[PBE0-D3(BJ)] gas-phase reaction BiMe2(NCO) → BiMe2 + NCO (remark: not checked against measurements): bond dissociation enthalpy at 298 K = 309.6 kJ/mol, reaction entropy at 298 K and 1 bar = 154 J/(mol K)
[PBE0-D3(BJ)] gas-phase reaction HfEt4 → HfEt3 + Et (remark: not checked against measurements): bond dissociation enthalpy at 298 K = 302.3 kJ/mol, reaction entropy at 298 K and 1 bar = 179 J/(mol K)
[ωB97M-V//PBE0-D3(BJ)] gas-phase reaction Se(SiMe3)Cl → SeCl + SiMe3: bond dissociation enthalpy at 298 K = 330.6 kJ/mol, Gibbs energy of reaction at 298 K and 1 bar = 284 kJ/mol, Gibbs energy of reaction at 500 K and 1 bar = 251 kJ/mol, Gibbs energy of reaction at 700 K and 1 bar = 218 kJ/mol
[ωB97M-V//PBE0-D3(BJ)] the gas-phase reaction SbMe2(nPr) → SbMe2 + nPr: bond dissociation enthalpy at 298 K = 235.1 kJ/mol, Gibbs energy of reaction at 298 K and 1 bar = 181 kJ/mol, Gibbs energy of reaction at 500 K and 1 bar = 142 kJ/mol, Gibbs energy of reaction at 700 K and 1 bar = 104 kJ/mol
[ωB97M-V//PBE0-D3(BJ)] gas-phase reaction Rh(acac)(C4H6) → Rh(acac) + butadiene, C4H6: butadiene, acac: acetylacetonato (remark: not checked against measurements; unsure, as CCSD(T) disagrees; spin-contaminated; a ground state's spin is unsure): bond dissociation enthalpy at 298 K = 285.5 kJ/mol, Gibbs energy of reaction at 298 K and 1 bar = 227 kJ/mol, Gibbs energy of reaction at 500 K and 1 bar = 187 kJ/mol, Gibbs energy of reaction at 700 K and 1 bar = 146 kJ/mol
[ωB97M(2)//PBE0-D3(BJ)] gas-phase reaction PdF2 → PdF + F (remark: not checked against measurements; spin-orbit coupling is treated only roughly; a ground state's spin is unsure): bond dissociation enthalpy at 298 K = 291.0 kJ/mol
[r2SCAN-D4//PBE0-D3(BJ)] gas-phase reaction Zr(NMe2)3(iPr-amd) → Zr(NMe2)3 + iPr-amd, iPr-amd: N,N'-diisopropylacetamidinato (remark: not checked against measurements): bond dissociation enthalpy at 298 K = 421.6 kJ/mol
[ωB97M-V//PBE0-D3(BJ) in PySCF] gas-phase reaction Ti(CH2SiMe3)Cl3 → TiCl3 + CH2SiMe3 (remark: unsure, as CCSD(T) disagrees): bond dissociation enthalpy at 298 K = 217.3 kJ/mol
[r2SCAN-D4//PBE0-D3(BJ)] the gas-phase reaction Mo(CO)5(OH2) → Mo(CO)5 + H2O (remark: this method missed its lab check): bond dissociation enthalpy at 298 K = 78.9 kJ/mol
[r2SCAN-D4//PBE0-D3(BJ)] the gas-phase reaction AlBr3(NHMe2) → AlBr3 + HNMe2 (remark: this method missed its lab check): bond dissociation enthalpy at 298 K = 173.3 kJ/mol
[CCSD(T)//PBE0-D3(BJ)] gas-phase reaction AsH2(NHtBu) → AsH2 + NHtBu (remark: not checked against measurements): bond dissociation enthalpy at 298 K = 248.0 kJ/mol
[CCSD(T)//PBE0-D3(BJ)] gas-phase reaction SnMe(NMe2)3 → SnMe(NMe2)2 + NMe2 (remark: not checked against measurements): bond dissociation enthalpy at 298 K = 256.1 kJ/mol
[CCSD(T)//PBE0-D3(BJ)] gas-phase reaction SeH(NEtMe) → SeH + NEtMe (remark: not checked against measurements): bond dissociation enthalpy at 298 K = 204.5 kJ/mol
[ωB97M-V//PBE0-D3(BJ)] gas-phase reaction Cr(CO)5(OH2) → Cr(CO)4(OH2) + CO (remark: this method missed its lab check; a structure keeps a stray imaginary mode): bond dissociation enthalpy at 298 K = 124.9 kJ/mol, Gibbs energy of reaction at 298 K and 1 bar = 81 kJ/mol, Gibbs energy of reaction at 500 K and 1 bar = 50 kJ/mol, Gibbs energy of reaction at 700 K and 1 bar = 19 kJ/mol
[PBE0-D3(BJ)] gas-phase reaction SnCl3(OiPr) → SnCl2(OiPr) + Cl: bond dissociation enthalpy at 298 K = 344.9 kJ/mol, reaction entropy at 298 K and 1 bar = 142 J/(mol K)
[ωB97M-V//PBE0-D3(BJ)] gas-phase reaction Pb(NEt2)4 → Pb(NEt2)3 + NEt2 (remark: not checked against measurements): bond dissociation enthalpy at 298 K = 126.3 kJ/mol, Gibbs energy of reaction at 298 K and 1 bar = 61 kJ/mol, Gibbs energy of reaction at 500 K and 1 bar = 15 kJ/mol, Gibbs energy of reaction at 700 K and 1 bar = -29 kJ/mol